Computed values

detailed balance with unit sticking on RPBE//rev-vdW-DF2 predicts that Si2H6* on tetragonal MoSi2(110) (Mo/Si termination) (remark: the same calculation in rev-vdW-DF2 missed its lab check on binding energies; an adsorbate has partly split) has a log10(k_des/s⁻¹) at 200 °C of 5.2, a log10(k_des/s⁻¹) at 300 °C of 7.3 and a log10(k_des/s⁻¹) at 400 °C of 8.7.
detailed balance with unit sticking on optB88-vdW//rev-vdW-DF2 predicts that Ru(C2H5)Cp(CO)2 adsorbed on Ru(10-15) (remark: the same calculation in rev-vdW-DF2 missed its lab check on binding energies) has a log10(k_des/s⁻¹) at 200 °C of -16.5, a log10(k_des/s⁻¹) at 300 °C of -10.2 and a log10(k_des/s⁻¹) at 400 °C of -5.8.
detailed balance with unit sticking on r²SCAN+rVV10//rev-vdW-DF2 gives the SiH3OH/Mo(321) adsorption system (remark: the same calculation in rev-vdW-DF2 missed its lab check on binding energies; some starts fell apart, so it may be short-lived) a log10(k_des/s⁻¹) at 200 °C of -11.0, a log10(k_des/s⁻¹) at 300 °C of -6.0 and a log10(k_des/s⁻¹) at 400 °C of -2.5.
detailed balance with unit sticking on r²SCAN+rVV10//rev-vdW-DF2 gives N2 adsorbate on the silicon-terminated (111) face of TiSi2 in the C54 structure (remark: the same calculation in rev-vdW-DF2 missed its lab check on binding energies) a log10(k_des/s⁻¹) at 200 °C of 12.4, a log10(k_des/s⁻¹) at 300 °C of 12.8 and a log10(k_des/s⁻¹) at 400 °C of 13.2.
detailed balance with unit sticking on RPBE//rev-vdW-DF2 gives AlCp adsorbed on Al-terminated RuAl(100) (remark: the same calculation in rev-vdW-DF2 missed its lab check on binding energies) a log10(k_des/s⁻¹) at 200 °C of 11.8, a log10(k_des/s⁻¹) at 300 °C of 12.4 and a log10(k_des/s⁻¹) at 400 °C of 12.8.
detailed balance with unit sticking on optB88-vdW//rev-vdW-DF2 gives adsorbed CH3C(CH3)NH on Al-terminated Al3Ta(110) (remark: the same calculation in rev-vdW-DF2 missed its lab check on binding energies) a log10(k_des/s⁻¹) at 200 °C of 3.7, a log10(k_des/s⁻¹) at 300 °C of 5.9 and a log10(k_des/s⁻¹) at 400 °C of 7.4.
detailed balance with unit sticking on RPBE//rev-vdW-DF2 gives the SiO/Rh(111) adsorption system (remark: the same calculation in rev-vdW-DF2 missed its lab check on binding energies) a log10(k_des/s⁻¹) at 200 °C of -9.9, a log10(k_des/s⁻¹) at 300 °C of -5.5 and a log10(k_des/s⁻¹) at 400 °C of -2.4.
detailed balance with unit sticking on RPBE//rev-vdW-DF2 predicts that Al(CH3)I2 adsorbed on Al3Sc(111) exposing both Al and Sc atoms (remark: the same calculation in rev-vdW-DF2 missed its lab check on binding energies) has a log10(k_des/s⁻¹) at 200 °C of 6.1, a log10(k_des/s⁻¹) at 300 °C of 8.0 and a log10(k_des/s⁻¹) at 400 °C of 9.3.